Formula; Symmetry; System; Functional; Result; experimental value
PtSnU; P-62m; -; r²SCAN; "calculated density 13.49 g/cm³; decomposition energy ΔEd (compound minus competing phases) 16 meV per atom; cohesive energy per atom 5.55 eV per atom; Fermi-level density of states 0.52 per eV per atom"; -
B4Ga8O18; Cm; -; r²SCAN; "calculated density 4.34 g/cm³; decomposition energy ΔEd (compound minus competing phases) 35 meV per atom; cohesive energy per atom 5.47 eV per atom"; -
Al28MgO42; P1; no spin; r²SCAN; "calculated density 3.91 g/cm³; cohesive energy per atom 6.25 eV per atom"; -
CdHgMg2Se4; I-42m; -; r²SCAN; "calculated density 5.08 g/cm³; decomposition energy ΔEd (compound minus competing phases) 12 meV per atom; cohesive energy per atom 2.86 eV per atom"; -
Zr2NiP; P21/m; -; r²SCAN; "calculated density 6.77 g/cm³; decomposition energy ΔEd (compound minus competing phases) -34 meV per atom; cohesive energy per atom 5.94 eV per atom; Fermi-level density of states 0.59 per eV per atom"; -
La3Pt2Zn3; Cmcm; -; r²SCAN; "calculated density 8.74 g/cm³; decomposition energy ΔEd (compound minus competing phases) 29 meV per atom; cohesive energy per atom 4.25 eV per atom; Fermi-level density of states 0.66 per eV per atom"; -
MgCuAs; Pnma; -; r²SCAN; "calculated density 5.56 g/cm³; decomposition energy ΔEd (compound minus competing phases) 13 meV per atom; cohesive energy per atom 3.26 eV per atom"; -
cubic BaMoO3; -; -; r²SCAN; "calculated density 7.01 g/cm³; decomposition energy ΔEd (compound minus competing phases) -24 meV per atom; cohesive energy per atom 5.88 eV per atom; Fermi-level density of states 0.31 per eV per atom"; density 7.079 g/cm³ (perovskite type, X-ray cell volume)
O48RhRu11; C2; -; r2SCAN+rVV10; "calculated density 3.83 g/cm³; decomposition energy ΔEd (compound minus competing phases) 146 meV per atom; cohesive energy per atom 4.22 eV per atom"; -
Y2Fe2Si2B; C2/m; -; r²SCAN; "calculated density 5.28 g/cm³; decomposition energy ΔEd (compound minus competing phases) 46 meV per atom; cohesive energy per atom 5.30 eV per atom; Fermi-level density of states 0.34 per eV per atom"; -
ditin trioxide (Sn2O3); P2_1/c; -; r2SCAN+rVV10; "calculated density 6.35 g/cm³; decomposition energy ΔEd (compound minus competing phases) 15 meV per atom; cohesive energy per atom 4.79 eV per atom"; -
FeVTe2; P21/c; -; r2SCAN+rVV10; "calculated density 6.32 g/cm³; decomposition energy ΔEd (compound minus competing phases) 49 meV per atom; cohesive energy per atom 4.08 eV per atom"; -
Cs2MgCl4; I4/mmm; -; r²SCAN; "calculated density 3.25 g/cm³; decomposition energy ΔEd (compound minus competing phases) -4 meV per atom; cohesive energy per atom 3.46 eV per atom"; -
Ga2MoO6; Pbcn; -; r2SCAN+rVV10; "calculated density 6.05 g/cm³; decomposition energy ΔEd (compound minus competing phases) 34 meV per atom; cohesive energy per atom 5.33 eV per atom"; -
Co2CuLi2O6; C2/m; -; r²SCAN; "calculated density 4.94 g/cm³; decomposition energy ΔEd (compound minus competing phases) 42 meV per atom; cohesive energy per atom 4.44 eV per atom; Fermi-level density of states 0.16 per eV per atom"; -
ClCo8Ni8Si32; P4/mmm; no spin; r²SCAN; "calculated density 4.98 g/cm³; cohesive energy per atom 4.87 eV per atom; Fermi-level density of states 0.204 per eV per atom"; -
silicon(II) sulfide (SiS); Cmc2_1; -; r2SCAN+rVV10; "calculated density 2.26 g/cm³; decomposition energy ΔEd (compound minus competing phases) 75 meV per atom; cohesive energy per atom 4.43 eV per atom"; SiS (phase not stated): density 1.853 g/cm³ (288 K)
NY2; R-3m; -; r²SCAN; "calculated density 5.02 g/cm³; decomposition energy ΔEd (compound minus competing phases) 78 meV per atom; cohesive energy per atom 5.57 eV per atom; Fermi-level density of states 0.34 per eV per atom"; -
barium nickel tungstate (Ba2NiWO6); Fm-3m; -; r²SCAN; "calculated density 7.75 g/cm³; decomposition energy ΔEd (compound minus competing phases) -30 meV per atom; cohesive energy per atom 6.00 eV per atom"; -
SrAg5; P6/mmm; -; r²SCAN; "calculated density 8.02 g/cm³; decomposition energy ΔEd (compound minus competing phases) -23 meV per atom; cohesive energy per atom 2.86 eV per atom; Fermi-level density of states 0.38 per eV per atom"; density 8.16 g/cm³ (hexagonal)
Nb2Be3Al; P63/mmc; -; r²SCAN; "calculated density 5.25 g/cm³; decomposition energy ΔEd (compound minus competing phases) -4 meV per atom; cohesive energy per atom 4.97 eV per atom; Fermi-level density of states 0.47 per eV per atom"; -
Ta3Cr3N; Fd-3m; -; r2SCAN+rVV10; "calculated density 12.86 g/cm³; decomposition energy ΔEd (compound minus competing phases) 31 meV per atom; cohesive energy per atom 6.30 eV per atom; Fermi-level density of states 0.60 per eV per atom"; -
Ba2Se4V; P2_1/m; -; r²SCAN; "calculated density 4.89 g/cm³; decomposition energy ΔEd (compound minus competing phases) -8 meV per atom; cohesive energy per atom 4.44 eV per atom"; -
FeSi2Tb; Cmcm; -; r²SCAN; "calculated density 6.70 g/cm³; decomposition energy ΔEd (compound minus competing phases) 22 meV per atom; Fermi-level density of states 0.29 per eV per atom"; -